Computed values

PET-OMat-S (machine-learned potential) gives Mo7Ni in Im-3m a lowest optical phonon at the zone centre (negative if imaginary) of -35.55 cm⁻¹.
PBEsol predicts that triclinic MgAuF5 in P-1, No. 2 has a lowest optical phonon at the zone centre (negative if imaginary) of 110.8 cm⁻¹, a mean electronic relative permittivity of 2.616 and a long-wavelength refractive index (mean over directions) of 1.617.
PBEsol predicts that monoclinic Ta2Co7 in C2/m, No. 12 (remark: doubtful: it relaxed to a cell whose proportions differ from the given one's by over 8%) has a lowest optical phonon at the zone centre (negative if imaginary) of 85.52 cm⁻¹.
SevenNet-0 (machine-learned potential) predicts that Rh3Co4Ag in Pmm2 has a lowest optical phonon at the zone centre (negative if imaginary) of 34.88 cm⁻¹.
SevenNet-0 (machine-learned potential) predicts that monoclinic YInAl2O6 in Cm, No. 8 has a lowest optical phonon at the zone centre (negative if imaginary) of -111.3 cm⁻¹.
MACE-MPA-0 (machine-learned potential) gives tetragonal Fe2GaSi in P4/mmm, No. 123 a lowest optical phonon at the zone centre (negative if imaginary) of 171.2 cm⁻¹.
MACE-MPA-0 (machine-learned potential) predicts that Ba4Ti3O10 in I4/mmm has a lowest optical phonon at the zone centre (negative if imaginary) of -220.8 cm⁻¹.
HSE06 predicts that hexagonal Sc2PBi in P63/mmc, No. 194 has a lowest optical phonon at the zone centre (negative if imaginary) of 60.42 cm⁻¹.
SevenNet-l3i5 (machine-learned potential) predicts that rhombohedral RbRuO3 in R-3m, No. 166 has a lowest optical phonon at the zone centre (negative if imaginary) of -143.8 cm⁻¹.
PET-OMat-S (machine-learned potential) gives Sc3Pd4Zn2 in C2/m a lowest optical phonon at the zone centre (negative if imaginary) of 44.24 cm⁻¹.
PET-MAD-S 1.6 (machine-learned potential) predicts that rhombohedral La4ZnAg2In in R-3m, No. 166 has a lowest optical phonon at the zone centre (negative if imaginary) of 42.84 cm⁻¹.
MACE-MPA-0 (machine-learned potential) predicts that orthorhombic Zn3STe2 in C222, No. 21 has a lowest optical phonon at the zone centre (negative if imaginary) of 47.77 cm⁻¹.
PBEsol predicts that tetragonal FePb2TaO6 in I4/m, No. 87 (remark: not the ground state) has a lowest optical phonon at the zone centre (negative if imaginary) of -69.79 cm⁻¹.
PET-MAD-S 1.6 (machine-learned potential) gives hexagonal KSnBi in P63mc, No. 186 a lowest optical phonon at the zone centre (negative if imaginary) of 29.14 cm⁻¹.
PBEsol predicts that monoclinic ZnSb2SeSCl2 in Cm, No. 8 has a lowest optical phonon at the zone centre (negative if imaginary) of 40.27 cm⁻¹, an onset of strong absorption (10 per μm) of 2.006 eV, a reflectance at 589 nm of 37.11 %, a refractive index at 589 nm of 3.976, an extinction coefficient at 589 nm of 0.727 and a refractive index at 193 nm of 1.448.
LDA predicts that MnFe3C4 in Pmm2 has a lowest optical phonon at the zone centre (negative if imaginary) of -347.3 cm⁻¹.